| Crystal | Method | Result |
|---|---|---|
| substitutional P on Si site 1 (4 Si neighbors) in layer 4 of the a-Ni0.50(Si,Ge)0.50/Si0.5Ge0.5 contact (sample 3) | r²SCAN (our DFT code, unrelaxed, k points: 4) | ΔE_seg (bulk reference) -0.52 eV; ΔΦBn -0.557 eV |
| B for Si in the film (site 10, with 6 Ti and 1 Si as neighbours) at a contact of amorphous Ti0.50Si0.50 on Si, sample 17 | r²SCAN (our DFT code, on VASP's structure, k points: 4) | ΔE_seg (bulk reference) -0.66 eV; ΔΦBn 0.027 eV |
| P for Si in the film (site 19, with 7 Ti and 2 Si as neighbours) at a contact of amorphous Ti0.50Si0.50 on Si, wide sample 5 | HSE06 (VASP, unrelaxed, datasets: semicore) | ΔE_seg (bulk reference) -0.84 eV; ΔΦBn -0.008 eV |
| wide sample 6 of the Si/amorphous Ti0.50Si0.50 junction with Si replaced by Ga at site 10 of the film (coordination shell of 5 Ti and 3 Si) | HSE06+SOC | ΔE_seg (bulk reference) -1.05 eV; ΔΦBn -0.007 eV |
| sample 4 of the contact of amorphous Ti0.50(Si,Ge)0.50 on Si0.5Ge0.5 with Ge replaced by Ga at plane 4, site 3 (1 Ge and 3 Si neighbours) | HSE06 (our DFT code, unrelaxed) | ΔE_seg (bulk reference) -0.44 eV; ΔΦBn 0.684 eV |
| phosphorus interstitial at site 2 (1 Ti, 3 Ge and 3 Si neighbours) in an amorphous Ti0.33(Si,Ge)0.67 contact layer on Si0.5Ge0.5 (sample 4) | HSE06+SOC | ΔE_seg (bulk reference) -0.84 eV; ΔΦBn 0.064 eV |
| B for Si in plane 3 (site 1, with 4 Si as neighbours) at a contact of amorphous Ni0.50Si0.50 on Si, sample 1 | HSE06+SOC | ΔE_seg (bulk reference) -0.57 eV; ΔΦBn 0.467 eV |
| As_Si defect coordinated to 2 Ge and 2 Si at site 1 in plane 1 of Si0.5Ge0.5/a-Ti0.33(Si,Ge)0.67 junction sample 2 | r²SCAN (VASP, unrelaxed) | ΔE_seg (bulk reference) -0.93 eV; ΔΦBn -0.300 eV |
| In-on-Si defect in atomic layer 3 (site 2, next to 4 Si atoms) of the Si/amorphous Ti0.50Si0.50 junction, sample 1 | HSE06+SOC | ΔE_seg (bulk reference) -0.56 eV; ΔΦBn 0.410 eV |
| S for Si in plane 1 (site 3, with 2 Ti, 2 Ge and 1 Si as neighbours) at a contact of amorphous Ti0.50(Si,Ge)0.50 on Si0.5Ge0.5, wide sample 3 | r²SCAN (VASP, relaxed) | ΔE_seg (bulk reference) -2.68 eV; ΔΦBn -0.023 eV; volume change on adding the dopant 4.00 Å^3 |
| As impurity occupying Si site 8 in the amorphous Ti0.50Si0.50 contact film on Si (sample 1, neighbouring atoms: 7 Ti and 1 Si) | HSE06+SOC | ΔE_seg (bulk reference) -1.24 eV; ΔΦBn -0.015 eV |
| Sb-on-Si defect in atomic layer 1 (site 1, next to 4 Si atoms) of the Si/amorphous Ti0.50Si0.50 junction, sample 20 | r²SCAN (VASP, unrelaxed, spin orbit: False) | ΔE_seg (bulk reference) -0.57 eV; ΔΦBn -0.430 eV |
| Al-doped a-Ti0.50Si0.50/Si contact sample 23 (dopant on Si site 1, layer 1, coordination: 1 Ti + 4 Si) | HSE06 (VASP, unrelaxed, k points: 2) | ΔE_seg (bulk reference) -1.14 eV; ΔΦBn 0.227 eV |
| Sb-doped a-Co0.50Si0.50/Si contact sample 2 (dopant on Si site 3, layer 1, coordination: 4 Co + 2 Si) | r²SCAN (VASP, relaxed, k points: 4, spin orbit: False) | ΔE_seg (bulk reference) -0.93 eV; ΔΦBn -0.130 eV; volume change on adding the dopant 8.56 Å^3 |
| sample 2 of the contact of amorphous Ti0.62(Si,Ge)0.38 on Si0.5Ge0.5 with Ge replaced by Al at plane 3, site 4 (3 Ge and 1 Si neighbours) | HSE06 (our DFT code, unrelaxed, k points: 2) | ΔE_seg (bulk reference) -0.65 eV; ΔΦBn 0.574 eV |
| atom of phosphorus inserted among 1 Ni and 6 Si neighbours in a void of the amorphous Ni0.50Si0.50 contact film on Si (sample no. 3, site no. 2) | r²SCAN (VASP, relaxed, k points: 4) | ΔE_seg (bulk reference) 0.32 eV; ΔΦBn -0.216 eV; volume change on adding the dopant 10.5 Å^3 |
| sample 6 of the contact of amorphous Ti0.50(Si,Ge)0.50 on Si0.5Ge0.5 with Ge replaced by Sb at plane 4, site 3 (1 Ge and 3 Si neighbours) | HSE06+SOC | ΔE_seg (bulk reference) -0.59 eV; ΔΦBn -0.710 eV |
| P-on-Si defect in atomic layer 2 (site 4, next to 4 Si atoms) of the Si/amorphous Pt0.50Si0.50 junction, sample 2 | r²SCAN (our DFT code, on VASP's structure, k points: 4, spin orbit: False) | ΔE_seg (bulk reference) -0.89 eV; ΔΦBn -0.345 eV |
| S impurity occupying Ge site 7 in the amorphous Ti0.50Ge0.50 contact film on Ge (sample 2, neighbouring atoms: 4 Ti and 1 Ge) | r²SCAN (VASP, relaxed) | ΔE_seg (bulk reference) -3.19 eV; ΔΦBn -0.014 eV; volume change on adding the dopant -1.46 Å^3 |
| carbon impurity neighbouring 3 Si in a cavity of the amorphous Co0.50Si0.50 overlayer at its contact with the silicon substrate (site 1 of sample 1) | r²SCAN (our DFT code, on VASP's structure) | ΔE_seg (bulk reference) -0.83 eV; ΔΦBn -0.09 eV |
| S-doped a-Ti0.50Si0.50/Si contact sample 11 (dopant on Si site 3, layer 1, coordination: 6 Ti + 2 Si) | HSE06 (our DFT code, unrelaxed, k points: 2) | ΔE_seg (bulk reference) -1.87 eV; ΔΦBn -0.046 eV |
| substitutional C on Ge site 24 (7 Ti neighbors) in the amorphous Ti0.50(Si,Ge)0.50 contact layer on Si0.5Ge0.5 (wide sample 6) | HSE06 (VASP, unrelaxed) | ΔE_seg (bulk reference) -0.06 eV; ΔΦBn -0.001 eV |
| Se for Ge in plane 4 (site 3, with 1 Ge and 3 Si as neighbours) at a contact of amorphous Ti0.33(Si,Ge)0.67 on Si0.5Ge0.5, sample 4 | r²SCAN (our DFT code, on VASP's structure, k points: 4) | ΔE_seg (bulk reference) -0.45 eV; ΔΦBn -0.313 eV |
| Sb-on-Si defect in atomic layer 1 (site 1, next to 4 Si atoms) of the Si/amorphous Ni0.50Si0.50 junction, sample 3 | r²SCAN (our DFT code, on VASP's structure, k points: 4, spin orbit: False) | ΔE_seg (bulk reference) -1.10 eV; ΔΦBn -0.314 eV |
| In_Si defect coordinated to 2 Ge and 2 Si at site 1 in plane 3 of Si0.5Ge0.5/a-Ti0.62(Si,Ge)0.38 junction sample 1 | HSE06+SOC | ΔE_seg (bulk reference) -0.44 eV; ΔΦBn 0.339 eV |
| Se for Si in plane 2 (site 1, with 4 Si as neighbours) at a contact of amorphous Ti0.50Si0.50 on Si, sample 14 | r²SCAN (VASP, unrelaxed, k points: 4) | ΔE_seg (bulk reference) -1.50 eV; ΔΦBn -0.260 eV |
| Sn for Si in plane 4 (site 1, with 2 Ge and 2 Si as neighbours) at a contact of amorphous Ti0.50(Si,Ge)0.50 on Si0.5Ge0.5, sample 13 | HSE06+SOC | ΔE_seg (bulk reference) 0 eV; ΔΦBn -0.069 eV |
| Sn-doped a-Ti0.62Si0.38/Si contact sample 2 (dopant on Si site 1, layer 1, coordination: 2 Ti + 5 Si) | HSE06+SOC | ΔE_seg (bulk reference) 0.2 eV; ΔΦBn -0.027 eV |
| As-doped a-Co0.50Si0.50/Si contact sample 2 (dopant on Si site 1, layer 1, coordination: 1 Co + 3 Si) | r²SCAN (VASP, relaxed, k points: 4) | ΔE_seg (bulk reference) -0.82 eV; ΔΦBn -0.200 eV; volume change on adding the dopant 3.72 Å^3 |
| B for Si in plane 3 (site 4, with 4 Si as neighbours) at a contact of amorphous Pt0.50Si0.50 on Si, sample 2 | HSE06+SOC | ΔE_seg (bulk reference) -0.07 eV; ΔΦBn 0.471 eV |
| C impurity occupying Si site 7 in the amorphous Ti0.62Si0.38 contact film on Si (sample 1, neighbouring atoms: 7 Ti and 2 Si) | HSE06 (VASP, unrelaxed) | ΔE_seg (bulk reference) -0.14 eV; ΔΦBn 0.016 eV |